DFT results

monoclinic IrHgTe$_{4}$ (P2/m)
functional: GGA-PBEsol
atomic volume: 26.5 Å3/atom

orthorhombic MnS$_{2}$ (manganese disulfide) (Fmm2)
functional: LDA (VWN)
electronic density of states near the Fermi level (within about 0.2 eV): 0.732 states/eV per atom
average Fermi velocity: 2.495 10⁵ m/s
degree of spin polarisation around E$_{F}$: 60.00 %
maximum local spin moment: 1.501 μ_B
experiment: MnS2 (pyrite, Pa-3): ordered moment = 5 μB (for Mn)

monoclinic Pb$_{5}$Ge$_{4}$Si$_{7}$ (Pm), constrained to the Sn$_{5}$Ge$_{4}$Si$_{7}$ lattice
functional: r²SCAN
electronic density of states near the Fermi level (within about 0.4 eV): 0.248 states/eV per atom

orthorhombic OsRhPtNi (Pmmm), +1.2% equibiaxial strain in (010)
functional: HSE
calculated energy gap: 0.00 eV

TiRu6Al (Pmm2)
functional: PBEsol+SOC
calculated energy gap: 0.00 eV

rhombohedral Fe$_{2}$Co$_{2}$Si (R$\bar{3}$m), constrained to the Fe$_{2}$Co$_{2}$Al lattice
functional: DFT-LDA
electronic density of states near the Fermi level (within about 0.2 eV): 0.755 states/eV per atom
degree of spin polarisation around E$_{F}$: -27.66 %
maximum local spin moment: 2.241 μ_B
magnetocrystalline anisotropy energy E$_{MCA}$ (positive favors an easy axis): 0.077 meV/atom
E$_{MCA}$/V (easy axis positive): 1.149 MJ/m³
orbital contribution to the magnetic moment of the most magnetic element: 0.049 μ_B

K2PbI4 (Imma)
functional: GGA-PBEsol
transverse sound velocity v$_{t}$ of the polycrystalline aggregate: 1.312 km s⁻¹
θ$_{D}$ from the mean sound velocity: 125.8 K

tetragonal TaNbCo (P4/nbm)
functional: GGA-PBEsol
formation enthalpy: -0.23 eV/atom

orthorhombic Fe$_{3}$CoPtNi$_{7}$ (Pmmm)
functional: r²SCAN
electronic density of states near the Fermi level (within about 0.4 eV): 0.564 states/eV per atom
degree of spin polarisation around E$_{F}$: -50.45 %
maximum local spin moment: 3.140 μ_B

orthorhombic W$_{2}$Ru$_{5}$Ni (Amm2)
functional: GGA-PBEsol
bulk elastic modulus: 330 GPa

cubic TiCrIrZn (F$\bar{4}$3m), uniaxial strain ∥ [001]: -3%, transverse dimensions constant
functional: rSCAN
magnetic moment per atom: 0.75 μB per atom

tetragonal Ti$_{2}$Ag (I4/mmm), -0.75% strain applied along the [100] axis
functional: r²SCAN
lattice parameter c: 11.93 angstrom
ρ$_{calc}$: 6.613 g/cm³
average nearest-neighbor distance: 2.831 angstrom
shortest bond length from Ag to its first coordination sphere: 2.911 angstrom
d$_{max}$ from Ag to its first coordination shell: 2.935 angstrom
mean strain normal to the load axis: 0.258 %
experiment: unstrained Ti2Ag (MoSi2 type (C11b), I4/mmm): c = 11.82 Å

triclinic C$_{14}$H$_{8}$CuP$_{6}$O$_{2}$ (P$\bar{1}$), pressurized to 3 GPa
functional: rVV10
atomic volume: 11.3 Å3/atom

tetragonal Ni$_{2}$CoAl$_{3}$ (P4/mmm), constrained to the Pt$_{2}$CoAl$_{3}$ lattice
functional: r²SCAN
average nearest-neighbor distance: 2.588 angstrom
average distance from the Ni site to its 12 nearest neighbors: 2.695 angstrom

orthorhombic ordered Ga$_{0.2}$Al$_{0.8}$Sb$_{0.2}$As$_{0.8}$ (Imm2)
functional: PET-OMAD-S (machine-learned potential)
lowest optical phonon frequency at Γ (imaginary shown as negative): 57.16 cm⁻¹

ScNi2Si3 (I4/mmm)
functional: r²SCAN
atomic volume: 14.1 Å3/atom